crystal, functional, remark, result
isolated W atom adsorbed at the B-type ledge of Ru(0001) (triangular microfacet geometry), transition-state theory on RPBE with PBEsol's prefactor, "the same calculation in r2SCAN+rVV10 missed its lab check on barriers; the adatom is metastable, as it's lower once it enters or rearranges the surface", "jump rate per path parallel to the step at its foot, 25 °C 0.15 s⁻¹; jump rate per path parallel to the step at its foot, 100 °C 62 s⁻¹; jump rate per path parallel to the step at its foot, 250 °C 62000 s⁻¹; jump rate per path parallel to the step at its foot, 400 °C 2.8e+06 s⁻¹"
isolated Ta atom adsorbed at the B-type ledge of Pt(111) (triangular microfacet geometry), transition-state theory on r2SCAN+rVV10 with PBEsol's prefactor, "this method missed its lab check on barriers; the adatom is metastable, as it's lower once it enters or rearranges the surface; the slab's magnetism may be an artefact", "jump rate per path parallel to the step at its foot, 25 °C 110 s⁻¹; jump rate per path parallel to the step at its foot, 100 °C 13000 s⁻¹; jump rate per path parallel to the step at its foot, 250 °C 2.9e+06 s⁻¹; jump rate per path parallel to the step at its foot, 400 °C 5.9e+07 s⁻¹"
a single Mg adatom at a close-packed step of Ta(110), transition-state theory on r2SCAN+rVV10 with PBEsol's prefactor, this method missed its lab check on barriers; the slab's magnetism may be an artefact, "jump rate per path parallel to the step at its foot, 25 °C 7.1e+09 s⁻¹; jump rate per path parallel to the step at its foot, 100 °C 2.3e+10 s⁻¹; jump rate per path parallel to the step at its foot, 250 °C 8.7e+10 s⁻¹"
single Co adatom at a close-packed step on vicinal V(110), transition-state theory on RPBE with PBEsol's prefactor, "the same calculation in r2SCAN+rVV10 missed its lab check on barriers; the adatom is metastable, as it's lower once it enters or rearranges the surface; functionals disagree on its spin", "jump rate per path parallel to the step at its foot, 25 °C 1.1e+07 s⁻¹; jump rate per path parallel to the step at its foot, 100 °C 1.4e+08 s⁻¹; jump rate per path parallel to the step at its foot, 250 °C 2.3e+09 s⁻¹; jump rate per path parallel to the step at its foot, 400 °C 1.1e+10 s⁻¹"
single Bi adatom at a close-packed step on vicinal Cu(100), transition-state theory on RPBE with r2SCAN+rVV10's prefactor, the same calculation in r2SCAN+rVV10 missed its lab check on barriers, "jump rate per path parallel to the step at its foot, 25 °C 4.4e+08 s⁻¹; jump rate per path parallel to the step at its foot, 100 °C 2.2e+09 s⁻¹; jump rate per path parallel to the step at its foot, 250 °C 1.4e+10 s⁻¹; jump rate per path parallel to the step at its foot, 400 °C 4e+10 s⁻¹"
isolated Co atom adsorbed at the B-type ledge of Pd(111) (triangular microfacet geometry), transition-state theory on r2SCAN+rVV10 with PBEsol's prefactor, "this method missed its lab check on barriers; the adatom is metastable, as it's lower once it enters or rearranges the surface; the slab's magnetism may be an artefact", "jump rate per path parallel to the step at its foot, 25 °C 1.3e+06 s⁻¹; jump rate per path parallel to the step at its foot, 100 °C 2.2e+07 s⁻¹; jump rate per path parallel to the step at its foot, 250 °C 5.9e+08 s⁻¹; jump rate per path parallel to the step at its foot, 400 °C 3.6e+09 s⁻¹"
"single Ir adatom at an Sb-substituted B-type step of Ir(111), with every second edge atom replaced by Sb", transition-state theory on RPBE with r2SCAN+rVV10's prefactor, "the same calculation in r2SCAN+rVV10 missed its lab check on barriers; the search for paths was incomplete; the adatom is metastable, as it's lower once it enters or rearranges the surface; a saddle lies slightly off the traced path; the added element's arrangement is assumed", "jump rate per path parallel to the step at its foot, 100 °C 210 s⁻¹"
single Ir adatom at a close-packed step on vicinal Nb(110), transition-state theory on RPBE with PBEsol's prefactor, "the same calculation in r2SCAN+rVV10 missed its lab check on barriers; the adatom is metastable, as it's lower once it enters or rearranges the surface; the slab's magnetism may be an artefact", "jump rate per path parallel to the step at its foot, 25 °C 1300 s⁻¹; jump rate per path parallel to the step at its foot, 100 °C 87000 s⁻¹; jump rate per path parallel to the step at its foot, 250 °C 1.1e+07 s⁻¹; jump rate per path parallel to the step at its foot, 400 °C 1.5e+08 s⁻¹"
isolated Hf atom adsorbed at the B-type ledge of Al(111) (triangular microfacet geometry), transition-state theory on r2SCAN+rVV10, "this method missed its lab check on barriers; the adatom is metastable, as it's lower once it enters or rearranges the surface; the prefactor is assumed, and may be tenfold off", "jump rate per path parallel to the step at its foot, 25 °C 4.5e+08 s⁻¹; jump rate per path parallel to the step at its foot, 100 °C 2.4e+09 s⁻¹; jump rate per path parallel to the step at its foot, 250 °C 1.6e+10 s⁻¹; jump rate per path parallel to the step at its foot, 400 °C 4.7e+10 s⁻¹"
isolated Fe atom adsorbed at the B-type ledge of Ti(0001) (triangular microfacet geometry), transition-state theory on RPBE with PBEsol's prefactor, "the same calculation in r2SCAN+rVV10 missed its lab check on barriers; the adatom is metastable, as it's lower once it enters or rearranges the surface; functionals disagree on its spin; the prefactor is assumed, and may be tenfold off; only a scale, as the barrier is under 3 kT", "jump rate per path parallel to the step at its foot, 400 °C 1.6e+11 s⁻¹"
isolated Cr atom adsorbed at the B-type ledge of Ag(111) (triangular microfacet geometry), transition-state theory on RPBE with r2SCAN+rVV10's prefactor, the same calculation in r2SCAN+rVV10 missed its lab check on barriers, "jump rate per path parallel to the step at its foot, 25 °C 3.4e+08 s⁻¹; jump rate per path parallel to the step at its foot, 100 °C 1.9e+09 s⁻¹; jump rate per path parallel to the step at its foot, 250 °C 1.4e+10 s⁻¹; jump rate per path parallel to the step at its foot, 400 °C 4.2e+10 s⁻¹"
single adatom of Ni at a step of type A (square microfacet) on Os(0001), transition-state theory on r2SCAN+rVV10, this method missed its lab check on barriers, "jump rate per path parallel to the step at its foot, 25 °C 0.00023 s⁻¹; jump rate per path parallel to the step at its foot, 100 °C 0.50 s⁻¹; jump rate per path parallel to the step at its foot, 250 °C 3200 s⁻¹; jump rate per path parallel to the step at its foot, 400 °C 420000 s⁻¹"
a single Pd adatom at a close-packed step of Au(100), transition-state theory on RPBE with r2SCAN+rVV10's prefactor, the same calculation in r2SCAN+rVV10 missed its lab check on barriers, "jump rate per path parallel to the step at its foot, 25 °C 290000 s⁻¹; jump rate per path parallel to the step at its foot, 100 °C 7.8e+06 s⁻¹; jump rate per path parallel to the step at its foot, 250 °C 3.3e+08 s⁻¹; jump rate per path parallel to the step at its foot, 400 °C 2.7e+09 s⁻¹"
isolated Cu atom adsorbed at the B-type ledge of Zn(0001) (triangular microfacet geometry), transition-state theory on r2SCAN+rVV10, this method missed its lab check on barriers, "jump rate per path parallel to the step at its foot, 25 °C 3.3e+06 s⁻¹; jump rate per path parallel to the step at its foot, 100 °C 5.2e+07 s⁻¹; jump rate per path parallel to the step at its foot, 250 °C 1.2e+09 s⁻¹; jump rate per path parallel to the step at its foot, 400 °C 6.9e+09 s⁻¹"
single Fe adatom at a close-packed step on vicinal Rh(100), transition-state theory on PBEsol, the same calculation in r2SCAN+rVV10 missed its lab check on barriers, "jump rate per path parallel to the step at its foot, 25 °C 3.0 s⁻¹; jump rate per path parallel to the step at its foot, 100 °C 910 s⁻¹; jump rate per path parallel to the step at its foot, 250 °C 610000 s⁻¹; jump rate per path parallel to the step at its foot, 400 °C 2.2e+07 s⁻¹"
single Sb adatom at a close-packed step on vicinal W(110), transition-state theory on r2SCAN+rVV10, this method missed its lab check on barriers; the slab's magnetism may be an artefact, "jump rate per path parallel to the step at its foot, 25 °C 720 s⁻¹; jump rate per path parallel to the step at its foot, 100 °C 56000 s⁻¹; jump rate per path parallel to the step at its foot, 250 °C 8.1e+06 s⁻¹; jump rate per path parallel to the step at its foot, 400 °C 1.3e+08 s⁻¹"